[PBEsol+D3(BJ)] BiO2 (C2/c), (001) surface, 6.6 Å film: work function = 5.15 eV
[DFT-r2SCAN] IrCo4Al5 (P4/mmm), (110) surface, 6.1 Å film: work function = 4.92 eV
[rVV10] cubic NaSrAs (110) (F-43m, #216), 15.1-Å-thick slab (remark: doubtful: it includes the strain energy of another functional's geometry): surface energy = 0.63 J/m2
[rVV10] trigonal TiP2O6F2 (P-3m1, #164), 2D sheet, 1L: electron effective mass = 0.99 m_e